fluorinated rutile SnO2 (110) facet with 9.3 × 10¹⁴ F atoms/cm², reaction Sn* + F* + Htfac(g) → Sn(tfac)* + HF(g) (tfac = trifluoroacetylacetonate) at a top Sn atom (originally bonded to 5 O and 1 F), periodic surface cell, 1.29 nm² in area | HSE06-D3(BJ)//r2SCAN+rVV10 (remark: not checked against measurements; sensitive to the slab's thickness) | energy change on ligand uptake: 0.24 eV
sixfold-coordinated site on GaF3(01-12), reaction Ga(NMe2)2* + F* + Ga(NMe2)3(g) → Ga(NMe2)3* + GaF(NMe2)2(g) at a top Ga atom (originally bonded to 6 F), periodic surface cell, 2.01 nm² in area | r2SCAN+rVV10 (remark: not checked against measurements; a state may be metastable) | energy change on ligand uptake: -0.52 eV
β-Si3N4(0001) slab whose surface carries 6.0 F atoms and 6.0 NH species per nm², reaction Si* + F* + Zn(C2H5)2(g) → Si(C2H5)* + ZnF(C2H5)(g) at a top Si atom (originally bonded to 3 N and 1 F), periodic surface cell, 1.50 nm² in area | ωB97M-V//r2SCAN+rVV10 (remark: not checked against measurements) | energy change on ligand uptake: 0.38 eV
pristine CoO(100) surface, reaction Co* + CF3COOH(g) → Co(CF3COO)* + H* (on O) at a top Co atom (originally bonded to 5 O), periodic surface cell, 1.42 nm² in area | rev-vdW-DF2//r2SCAN+rVV10 (remark: not checked against measurements; its electronic state is in doubt) | energy change on ligand uptake: -1.46 eV
SnF4(001) facet, reaction Sn* + NMe3(g) → Sn(NMe3)* at a top Sn atom (originally bonded to 6 F), periodic surface cell, 1.65 nm² in area | HSE06-D3(BJ)//r2SCAN+rVV10 (remark: not checked against measurements) | energy change on ligand uptake: -1.60 eV
fluorinated m-ZrO2(-111), F areal density 18.0 × 10¹⁴ cm⁻², reaction Zr* + PMe3(g) → Zr(PMe3)* at a top Zr atom (originally bonded to 6 F; already out on the surface, 6.4 Å from its lattice site), for a reconstructed variant of the surface, lateral cell area 1.33 nm² | r2SCAN+rVV10 (remark: not checked against measurements; a state may be metastable; the surface has many rebuilt forms, and lower ones may exist; the surface is metastable, as it has a lower form) | energy change on ligand uptake: -1.67 eV
MgCl2(10-14) facet, reaction Mg(acnac)* + Cl* + Hacnac(g) → Mg(acnac)2* + HCl(g) (acnac = 4-iminopent-2-en-2-olate) at a top Mg atom (originally bonded to 5 Cl), periodic surface cell, 1.56 nm² in area | ωB97M-V//r2SCAN+rVV10 (remark: not checked against measurements) | energy change on ligand uptake: 0.07 eV
LiF(100), reaction Li* + F* + Hacnac(g) → Li(acnac)* + HF(g) (acnac = 4-iminopent-2-en-2-olate) at a top Li atom (originally bonded to 5 F), 1.18 nm² cell | HSE06-D3(BJ)//r2SCAN+rVV10 (remark: not checked against measurements) | energy change on ligand uptake: 1.20 eV